{"formula": "2H-MoS2 (space group P63/mmc) with Ta replacing 3.12% of the Mo atoms (5.8×10²⁰ cm⁻³)", "case": "periodically doped bulk layered solid, neutral dopants, cell held at the pristine r2SCAN+rVV10 size and shape, no spin-orbit interaction", "xc": "r²SCAN on r²SCAN+rVV10 geometries", "remark": "the same calculation in HSE06 missed its lab check", "conductivity effective mass of the undoped host with the same number of holes in the rigid-band model [m_0]": 0.845, "unscreened free-carrier plasma energy from rigid emptying of the undoped host's valence bands to the same hole concentration [eV]": 0.970}
{"formula": "Si-substituted InAlP2 (P-4m2, 6.25% of Al atoms replaced, dopant density 6.8×10²⁰ cm⁻³)", "case": "atomically ordered alloy, neutral dopants on a regular lattice, r2SCAN cell of the dopant-free crystal, SOC off", "xc": "HSE06 on r²SCAN geometries", "remark": "this method missed its lab check", "rigid-band conductivity effective mass of the pure host at the same free-electron density [m_0]": 0.430, "unscreened Drude plasma frequency of the pure host with equivalent rigid-band electron doping [eV]": 1.48}
{"formula": "F-43m BP with [Se_P] = 2.7×10²¹ cm⁻³ (6.25% of P sites)", "case": "periodically doped with neutral impurities, r2SCAN cell parameters from before doping, excluding SOC", "xc": "HSE06 on r²SCAN geometries", "remark": "this method missed its lab check", "rigid-band conductivity effective mass of the pure host at the same free-electron density [m_0]": 0.433, "unscreened Drude plasma frequency of the pure host with equivalent rigid-band electron doping [eV]": 2.92}
{"formula": "AlP:Si (F-43m, N_Si = 3.8×10²⁰ cm⁻³, 1.56% of Al sites)", "case": "periodically doped with neutral impurities, r2SCAN cell parameters from before doping, excluding SOC", "xc": "r2SCAN meta-GGA", "remark": "the same calculation in HSE06 missed its lab check", "rigid-band conductivity effective mass of the pure host at the same free-electron density [m_0]": 0.387, "unscreened Drude plasma frequency of the pure host with equivalent rigid-band electron doping [eV]": 1.16}
{"formula": "2H-WSe2 (space group P63/mmc) with Sb replacing 2.08% of the Se atoms (6.7×10²⁰ cm⁻³)", "case": "periodically doped bulk layered solid, neutral dopants, cell held at the pristine r2SCAN+rVV10 size and shape, no spin-orbit interaction", "xc": "r²SCAN on r²SCAN+rVV10 geometries", "remark": "the same calculation in HSE06 missed its lab check; the sampled k-points may miss some valleys", "m*h,opt of the undoped host at matched carrier density with jellium compensation [m_0]": 0.860, "unscreened ħω_p (undoped host, same hole concentration in jellium) [eV]": 1.04}
{"formula": "AlAs:Zn (F-43m, N_Zn = 6.8×10²⁰ cm⁻³, 3.12% of Al sites)", "case": "periodically doped with neutral impurities, r2SCAN cell parameters from before doping, excluding SOC", "xc": "HSE06 on r²SCAN geometries", "remark": "this method missed its lab check", "conductivity effective mass of the undoped host with the same number of holes in the rigid-band model [m_0]": 0.531, "unscreened free-carrier plasma energy from rigid emptying of the undoped host's valence bands to the same hole concentration [eV]": 1.33}